DFT results

Formula  Case  Method  Remark  Result
hydroxylated m-HfO₂(1̄11) (2.3 terminal + 2.3 bridging OH nm⁻²)  one impact of a neutral 25 eV Ar atom, normal-incidence trajectory, lateral offset 0.89 Å from O (1.8 Å below top) and 1.97 Å from O (1.3 Å below top), T = 0 K  r²SCAN+rVV10 on r²SCAN geometries  not checked against measurements; one trajectory, not a mean; too near zero to tell its sign  lasting energy change (of the relaxed slab and whatever left it, at rest, over the untouched slab and the free projectile) 0.19 eV
H-Si(110) with one Si-H bond on each topmost Si atom  one impact of a neutral 25 eV Ar atom, θi = 0°, b = 1.30 Å from H at +1.2 Å and 1.31 Å from Si at 0 Å relative to the top, T_slab = 0 K  RPBE on r²SCAN geometries  not checked against measurements; one trajectory, not a mean  lasting energy change (of the relaxed slab and whatever left it, at rest, over the untouched slab and the free projectile) 3.64 eV
trimethylsilylated α-cristobalite SiO₂(101) (2.4 OSiMe3/nm², 2.4 OH/nm²)  one impact of a neutral 25 eV Ar atom, along the surface normal, aiming point 0.1 Å from the uppermost Si atom, trajectory missing H 2.2 Å above the top by 0.87 Å and C 1.2 Å above the top by 1.28 Å, 0 K slab  r²SCAN+rVV10 on r²SCAN geometries  not checked against measurements; a longer run might end differently; one trajectory, not a mean  lasting energy change (of the relaxed slab and whatever left it, at rest, over the untouched slab and the free projectile) 4.31 eV
reconstructed, unterminated β-Si₃N₄(0001) slab  one impact of a neutral 5 eV O atom, incidence angle 0° from the normal, aimed 0.1 Å from the highest Si, line passing an Si (0.6 Å below the top) at 0.10 Å and an N (at the top) at 1.66 Å, 0 K  RPBE on r²SCAN geometries  not checked against measurements; one trajectory, not a mean  lasting energy change (of the relaxed slab holding the O and whatever left it, at rest, over the untouched slab and the free projectile) -3.34 eV
uncovered amorphous Al₂O₃ surface  one impact of a neutral 50 eV Ar atom, incidence along the surface normal, lateral distance 0.83 Å to the O atom 1.5 Å below the top and 1.21 Å to the Al atom 1.9 Å below the top, slab temperature 0 K  DFT-r2SCAN  not checked against measurements; one trajectory, not a mean; a learned potential made the glass  lasting energy change (of the relaxed slab holding the Ar and whatever left it, at rest, over the untouched slab and the free projectile) 4.27 eV
Cu(111) with 9.1 nm⁻² of Cl added to the clean surface  one impact of a neutral 35 eV Ar atom, incident normally, aimed 0.1 Å from the middle of the widest space between the top atoms, path passing Cu 0.5 Å below the top at 0.09 Å and Cu 2.5 Å below the top at 1.39 Å, slab at 0 K  r²SCAN+rVV10 on r²SCAN geometries  not checked against measurements; the adsorbed layer starts crowded, so much of this may come from its strain's release; collision chains can meet their periodic images in this cell; one trajectory, not a mean  lasting energy change (of the relaxed slab and whatever left it, at rest, over the untouched slab and the free projectile) 2.00 eV